Calculated properties

Q: What does r2SCAN meta-GGA give for Hf3PdH2 (Pmmm)?
A: The theoretical energy band gap is 0.00 eV.

Q: What does r2SCAN meta-GGA give for monoclinic CaPbO₃ (C2/m)?
A: The V/N is 15.7 Å^3/atom.

Task: estimate the HSE06 hybrid DFT result for KAu3S2 (P-3m1).
Answer: enthalpy of formation -0.50 eV per atom

Task: estimate the r²SCAN+rVV10 result for Li5NBr2 (P4/mmm).
Answer: enthalpy of formation -0.97 eV per atom

Task: estimate the r2SCAN meta-GGA result for RbB5C (Pm) (remark: without LO-TO splitting).
Answer: highest Γ-point phonon frequency 1185 cm-1

Q: What does HSE06 hybrid DFT give for orthorhombic Na₃VO₄ (Pmn2₁)?
A: The theoretical minimum vertical gap between the valence and conduction bands is 5.82 eV.

Task: estimate the evGW0 from PBE result for ilmenite-type ZnGeO₃ (R-3).
Answer: smallest direct gap from eigenvalue self-consistent GW0 5.23 eV

Task: estimate the r²SCAN+D4 result for cubic LiBiS₂ (Fd-3m).
Answer: average electron effective mass 0.39 m₀

Q: What does GGA-PBEsol give for hexagonal LiNiSn (P6₃/mmc)?
A: The net magnetic moment μ is 0.00 μ_B/atom.

Task: estimate the G0W0@r²SCAN (with r²SCAN's spin-orbit coupling added) result for tetragonal ZnBe₂I₄Br₂ (I-42d).
Answer: minimum vertical band gap from one-shot GW with spin-orbit coupling 5.46 eV and theoretical difference between the direct and fundamental band gaps (G0W0+SOC) 0.00 eV

Q: What does GGA-PBEsol give for MgTiPt2 (Fm-3m)?
A: The V/N is 15.4 Å^3/atom.

Task: estimate the r²SCAN+rVV10 result for monoclinic Ga₂SnGeO₂(BO₃)₂ (P2₁/m).
Answer: ρ 4.86 g cm⁻³, energy above the convex hull of competing phases 43 meV per atom and cohesive energy (E_coh) 5.59 eV per atom

Task: estimate the anisotropic Eliashberg theory in PBEsol result for LiHg5 (P-62m).
Answer: superconducting critical temperature T_c (anisotropic Migdal–Eliashberg) 2.6 K

Task: estimate the r2SCAN meta-GGA result for orthorhombic Na₂SrPb (Pnma).
Answer: ρ 4.17 g cm⁻³, energy above the convex hull of competing phases -16 meV per atom, cohesive energy (E_coh) 2.10 eV per atom and N(E_F) 0.01 per eV per atom

Q: What does r2SCAN meta-GGA give for trigonal Ba₂NBr (P-3m1)?
A: The high-frequency dielectric constant ε_∞ (r2SCAN) is 5.26.

Q: What does r²SCAN+rVV10 give for K3Cu3P2 (R-3m) (remark: without LO-TO splitting)?
A: The highest Γ-point phonon frequency is 376 cm-1.